Simulation summary

clean TiN(100), reaction Mo(cht)(CO)3 → Mo(cht)(CO)2* + CO* (and then CO leaves to the gas; Mo(cht)(CO)3 = tricarbonyl(cycloheptatriene)molybdenum) at a full inhibitor layer of bis(dimethylamino)dimethylsilane (bound by SiMe2(NMe2)2 → SiC4H12N* + C2H6N*; 1.1 per nm²), less one molecule per cell,, supercell area of 1.78 nm² | rev-vdW-DF2//r²SCAN+rVV10 (remark: not checked against measurements) | reaction energy (from the separated reactants to the adsorbed products): -1.81 eV | reaction energy (from the separated reactants to the separated products): -0.89 eV
methylated a-SiO2 (SiOCH model) with 2.8 Si-CH3 and 1.4 OH per nm², reaction O-H* + Co(iPr-amd)2 → O-Co(iPr-amd)* + HiPr-amd (Co(iPr-amd)2 = bis(N,N'-diisopropylacetamidinato)cobalt), supercell area of 1.45 nm² | rev-vdW-DF2//r²SCAN+rVV10 (remark: not checked against measurements; one patch of a glass that a learned potential made; the slab may have a lower form) | reaction energy (from the separated reactants to the adsorbed products): -1.43 eV | reaction energy (from the separated reactants to the separated products): -0.45 eV | desorption energy of the gaseous product: 0.97 eV
(-111) facet of monoclinic HfO2 bearing 2.3 terminal and 2.3 bridging hydroxyl (OH) groups per square nanometer, reaction O-[C3H9Si]* + MoO2Cl2 → O-MoOCl2(O[C3H9Si])* at a full inhibitor layer of (dimethylamino)trimethylsilane (bound by SiMe3(NMe2) + H* → SiC3H9* + C2H7N; 3.1 per nm²), less one molecule per cell,, supercell area of 1.31 nm² | HSE06-D3(BJ)//r²SCAN+rVV10 (remark: not checked against measurements; the reference layer relaxed to a lower form) | reaction energy (from the separated reactants to the adsorbed products): -2.09 eV
Ru (0001), bare, reaction HfCl4 → HfCl3* + Cl* at a full inhibitor layer of butylsilane (bound by SiH3(nBu) → SiC4H10* + H2; 6.3 per nm²), less one molecule per cell,, supercell area of 1.57 nm² | rev-vdW-DF2//r²SCAN+rVV10 (remark: not checked against measurements; the inhibitors move aside, over an unknown barrier; the reference layer relaxed to a lower form) | reaction energy (from the separated reactants to the adsorbed products): 0.98 eV
amorphous Ta2O5 with 4.7 OH per nm², carrying the product of O-H* + Ru(acac)3 → O-Ru(acac)2* + Hacac, reaction Ru(acac)2* + H2 → RuH(acac)* + Hacac, supercell area of 1.27 nm² | HSE06-D3(BJ)//r²SCAN+rVV10 (remark: not checked against measurements; a structure isn't fully relaxed; one patch of a glass that a learned potential made; the slab has a lower form) | reaction energy (from the separated reactants to the adsorbed products): 0.48 eV | reaction energy (from the separated reactants to the separated products): 0.98 eV
W (110), bare, reaction WOCl4 → WOCl3* + Cl* at a full inhibitor layer of aniline (bound by aniline → C6H6N* + ½ H2; 2.7 per nm²), less one molecule per cell,, supercell area of 1.48 nm² | rev-vdW-DF2//r²SCAN+rVV10 (remark: not checked against measurements) | reaction energy (from the separated reactants to the adsorbed products): -4.61 eV
amorphous MoO3 with 4.1 OH per nm² (a model of molybdenum's native oxide), reaction Hf(MeCp)2Me2 → Hf(MeCp)2Me* + Me* (Hf(MeCp)2Me2 = dimethylbis(methylcyclopentadienyl)hafnium), 1.46 nm² cell | r²SCAN+rVV10 (remark: not checked against measurements; one patch of a glass that a learned potential made) | reaction energy (from the separated reactants to the adsorbed products): -1.79 eV
Mo (110), bare, reaction MoO2Cl2 → MoO2Cl* + Cl* at a full inhibitor layer of benzoic acid (bound by PhCOOH → C7H5O2* + ½ H2; 2.0 per nm²), less one molecule per cell,, supercell area of 1.54 nm² | r²SCAN+rVV10 (remark: not checked against measurements) | reaction energy (from the separated reactants to the adsorbed products): -5.65 eV
Rh (111), bare, reaction Hf(NMe2)4 → C8H23HfN4* + H* (by C-H scission; Hf(NMe2)4 = tetrakis(dimethylamido)hafnium) at a full inhibitor layer of aniline (bound by aniline → C6H6N* + ½ H2; 3.0 per nm²), supercell area of 0.99 nm² | rev-vdW-DF2//r²SCAN+rVV10 (remark: not checked against measurements; a product has no bond to the surface, and might desorb; its electronic state is in doubt; r2SCAN+rVV10's magnetism here may be an artefact) | reaction energy (from the separated reactants to the adsorbed products): -0.07 eV
disordered RuO2 layer on Ru(0001), with 3.8 OH per nm² (a model of ruthenium's native oxide), reaction HfCl4 → HfCl3* + Cl* at a full inhibitor layer of pyridine (bound by pyridine → pyridine*; 1.9 per nm²), 1.57 nm² cell | optB88-vdW//r²SCAN+rVV10 (remark: not checked against measurements; its electronic state is in doubt; one patch of a glass that a learned potential made; the reference layer relaxed to a lower form) | reaction energy (from the separated reactants to the adsorbed products): -2.89 eV
Si(100)-2×1 fully covered by H–Si–Si–NH2 dimers with the same orientation along the row, reaction Ru(tmm)(CO)3 → Ru(tmm)(CO)2* + CO (Ru(tmm)(CO)3 = tricarbonyl(trimethylenemethane)ruthenium), supercell area of 1.18 nm² | r²SCAN+rVV10 (remark: not checked against measurements) | reaction energy (from the separated reactants to the adsorbed products): 0.44 eV | reaction energy (from the separated reactants to the separated products): 0.63 eV | desorption energy of the gaseous product: 0.19 eV
β-Si3N4(0001) with 6.0 Si-H/nm² and 6.0 NH/nm², reaction N-H* + HfCp(NMe2)3 → N-Hf(C5H5)(NMe2)2* + HNMe2 (HfCp(NMe2)3 = (cyclopentadienyl)tris(dimethylamido)hafnium), supercell area of 1.50 nm² | r²SCAN+rVV10 (remark: not checked against measurements; the gaseous product is hardly bound there) | reaction energy (from the separated reactants to the adsorbed products): 0.48 eV